First-principles data

At the r²SCAN+rVV10 level, α-In2Se3-type Al2S2Se QL, atomic order S-Al-Se-Al-S (bottom first) (whole-layer polarization reversal at constant lattice, at s = 0 the fourfold-coordinated metal lies below and the sixfold above, s the path length counting all atoms) (remark: not checked against measurements) shows a height of the middle anion above the metals' mean at s = 2.02 Å of 0.06 Å and a height of the middle anion above the metals' mean at s = 2.32 Å of 0.00 Å.